Computed values

When a Zn atom (bonded to 4 O; 3.92 Å from the defect) at an O vacancy (charge +2; the missing O was bonded to 1 In and 3 Zn; nearest metals In at 2.0 Å, Zn at 2.0 Å, Zn at 2.3 Å, Zn at 3.1 Å and Zn at 3.2 Å) in amorphous InGaZnO4 of low density (4.75 g/cm³) is calculated with r2SCAN (remark: such values missed their lab check; a learned potential made the glass), the ⁶⁷Zn quadrupole coupling constant (C_Q) is 39.0 MHz and the quadrupolar asymmetry parameter ηQ is 0.52.